First-principles data

When a shorted metal-ferroelectric-metal structure of Pca2_1 Hf<sub>0.5</sub>Zr<sub>0.5</sub>O<sub>2</sub>(001) with Ta-terminated TaN(111) as top and bottom electrodes (8 cation planes thick, ordered alloy, rock-salt TaN strained to fit the film, abrupt single-domain model, polarization counted from cubic fluorite, with 1/2 O removed and 1/2 F added for each outermost cation at its top interface, polarized away from the top interface) is calculated with r2SCAN+rVV10 (remark: not checked against measurements), the out-of-plane electric field in the film (negative if it opposes the polarization) is 3.2 MV/cm. We ran PBEsol on r2SCAN+rVV10 geometries on a shorted capacitor of tetragonal (P4mm) KNbO3 (001) between Ir(001) electrodes (16 cation planes thick, ending in NbO2 below and KO above, fcc Ir strained to fit the film, abrupt single-domain model, polarized toward the top interface, reached by spontaneous reversal from the opposite polarity) (remark: not checked against measurements; sensitive to the k-mesh; a band edge is near the Fermi level in r2SCAN+rVV10, so carriers may spill into the film) and found that its out-of-plane electric field in the film (negative if it opposes the polarization) is -0.9 MV/cm. We ran LDA on r2SCAN+rVV10 geometries on a shorted capacitor of polar (Pca21) Hf0.5Zr0.5O2 (001) on Ti-ended TiN(111) and under Au(111) (8 cation planes thick, ordered alloy, rock-salt TiN and fcc Au strained to fit the film, abrupt single-domain model, polarization counted from cubic fluorite, polarized away from the top interface) (remark: not checked against measurements; the film became distorted at an interface) and found that its out-of-plane electric field in the film (negative if it opposes the polarization) is -10.3 MV/cm. When a shorted metal-ferroelectric-metal structure of Pca2_1 Hf<sub>0.5</sub>Zr<sub>0.5</sub>O<sub>2</sub>(001) with Ta(110) as top and bottom electrodes (MFM stack with abrupt interfaces, single-domain ordered-alloy FE of 8 cation layers, BCC tantalum strained to the FE lattice, P counted from nonpolar cubic fluorite) is calculated with PBEsol on r2SCAN+rVV10 geometries (remark: not checked against measurements), the out-of-plane electric field in the film (negative if it opposes the polarization) is 3.0 MV/cm. When a shorted capacitor of polar (Pca21) HfO2 (001) between Ti-ended TiN(111) electrodes (8 cation planes thick, rock-salt TiN strained to fit the film, abrupt single-domain model, polarization counted from cubic fluorite, with 1/2 O added for each outermost cation at its top interface, polarized away from the top interface) is calculated with r2SCAN+rVV10 (remark: not checked against measurements), the out-of-plane electric field in the film (negative if it opposes the polarization) is 2.0 MV/cm. When a shorted capacitor of polar (Pca21) HfO2 (001) between Rh(111) electrodes (8 cation planes thick, fcc Rh strained to fit the film, abrupt single-domain model, polarization counted from cubic fluorite) is calculated with TASK on r2SCAN+rVV10 geometries (remark: not checked against measurements; the electrode is strained by up to 5.8%), the out-of-plane electric field in the film (negative if it opposes the polarization) is 4.4 MV/cm. When ferroelectric orthorhombic (Pca2_1) HfO<sub>2</sub>(111) sandwiched between short-circuited Cr(111) electrodes (6 cation layers thick, bcc Cr strained to match the film, single domain with abrupt interfaces, polarization relative to cubic fluorite) is calculated with LDA on r2SCAN+rVV10 geometries (remark: not checked against measurements; the electrode is strained by up to 5.6%; sensitive to spin), the out-of-plane electric field in the film (negative if it opposes the polarization) is 2.6 MV/cm. When ferroelectric orthorhombic (Pca2_1) Hf<sub>0.5</sub>Zr<sub>0.5</sub>O<sub>2</sub>(111) sandwiched between short-circuited Rh(111) electrodes (6 cation planes thick, ordered alloy, fcc Rh strained to fit the film, abrupt single-domain model, polarization counted from cubic fluorite, with 1/2 N added for each outermost cation at its top interface, polarized away from the top interface) is calculated with r2SCAN+rVV10 (remark: not checked against measurements), the out-of-plane electric field in the film (negative if it opposes the polarization) is -3.2 MV/cm.